Calculations on HfCl4 adsorbed on a full inhibitor layer of diethyl sulfide (bound by Et2S → C2H5S* + C2H5*; 2.5 per nm²), less one molecule per cell, on clean Ru(0001) (1.57 nm² supercell) with transition-state theory on optB88-vdW//r²SCAN+rVV10 (remark: not checked against measurements; with estimated vibrations) yield a Arrhenius activation energy of molecular desorption (250 °C) of 2.47 eV, a log10 of the rate constant of molecular desorption in s⁻¹ (150 °C) of -11.8, a log10 of the rate constant of molecular desorption in s⁻¹ (250 °C) of -6.2 and a log10 of the rate constant of molecular desorption in s⁻¹ (350 °C) of -2.4.
Calculations on the gas-phase reaction Al(CH3CH(CH3)O)(CH3)2 + Si(O)(OSiH3)2 → Al(OSi(OSiH3)2(OCH(CH3)2))(CH3)2 (second reactant: a molecular model of a silanone, which is an Si=O; surface modeled: silica) with PW6B95-D3(BJ)//ωB97X-D3(BJ) (remark: not checked against measurements; the new group bends back onto the metal, which a surface may not allow) yield a reaction enthalpy at 298 K of -339.9 kJ/mol.
With rev-vdW-DF2 on r²SCAN+rVV10 geometries, we obtain for the reaction Si-H + H2O → Si-OH + H2 of one molecule with one Si-H bond in H₁₂Si₁₀₈ model of a-Si:H with 10% H (at one 1.49 Å bond picked as typical, with the attacked Si bonded to H at 1.49, H at 1.49, Si at 2.30 and Si at 2.30 Å, and the leaving H to 1 Si) (remark: barely checked against measurements; a learned potential made the glass; some cells of the glass have a lower form; probably about 0.2 eV too low, to judge by coupled cluster on molecules) a transition-state energy (relative to the free gas and the empty glass) of 1.64 eV.
Calculations on gaseous CuCp(N2) (name: (cyclopentadienyl)(dinitrogen)copper) with ωB97M-V//ωB97X-D3(BJ) (remark: not checked against measurements; the ion is at best metastable) yield an adiabatic electron affinity of -0.12 eV and an anion vertical detachment energy of 0.81 eV.
Calculations on CHCCHCO(a) → CHCCH(a) + CO(a) on the rhodium (111) surface with rev-vdW-DF2 (remark: not checked against measurements) yield a reaction energy (each species adsorbed separately) of -0.75 eV.
With DLPNO-CCSD(T)/CBS//B3LYP-D4 plus ωB97M-V/SMD solvation, we obtain for the aqueous cleavage of the Si-H bond of SiH(GeH3)2-H (a cluster model of SiGe) by water (3 further explicit waters, in pure water, direct path with no adduct) (remark: this method missed its lab check) a Gibbs energy barrier at 25 °C (largest rise from the reactants or any minimum reached first) of 148.3 kJ/mol and a log10 of the Eyring rate per bond in s⁻¹ (25 °C, in pure water) of -13.2.
Calculations on the reaction RuF* → Ru* + F* on Ru/Si-terminated CsCl-type RuSi(110) with RPBE//rev-vdW-DF2 yield an activation barrier from the adsorbed reactant of 0.85 eV.
Calculations on the iron–lanthanum neutral-atom pair in isolation (interaction energy as a fraction of the bare internuclear repulsion, lowest state identified) with scalar-relativistic r²SCAN (remark: not checked against measurements) yield a screening function (0.3 Å apart) of 0.126, a screening function (0.35 Å apart) of 0.0984, a screening function (0.4 Å apart) of 0.0787, a screening function (0.45 Å apart) of 0.0626, a screening function (0.5 Å apart) of 0.0495 and a screening function (0.6 Å apart) of 0.0320.